According to r2SCAN + SOC, La2YMgFe (P4/mmm) has an orbital moment of La for c-axis magnetisation of -0.006 μB, an orbital moment of Fe for c-axis magnetisation of 0.001 μB, an orbital moment μL of La for spins parallel to the a axis of -0.003 μB and an orbital moment μL of Fe for spins parallel to the a axis of 0.008 μB. At the r2SCAN level, hexagonal InMg2N (P63/mmc) shows a visible transmittance T_vis at a film thickness of 10 nm of 41 %.